DFT results

formula	case	theory	remark	isotropic ¹⁷O hyperfine coupling a [MHz]	axial ¹⁷O hyperfine coupling b (A∥ = a + 2b) [MHz]
ferroelectric orthorhombic hafnium oxide	Si–Ti defect pair (Si_Hf–Ti_Hf), charge +1, spin 1/2, about C1 symmetry, nucleus: O with 1 Si at 1.86 Å and 2 Hf at 2.08 to 2.21 Å, 2.27 Å from the atom with the most spin	r2SCAN on HSE06 geometries	a lower, rearranged state exists; the electron may be partly the host's own; in a test radical the isotropic part was over 25% off the all-electron value	-51.4	-39.6